DFT results

[the bands' velocities (r2SCAN, with PBEsol's spin-orbit correction)] Sc3SbTe2 (space group Cmcm), spin-orbit: if heavy: r²SCAN intraband plasma frequency with spin-orbit coupling correction, if any = 3.17 eV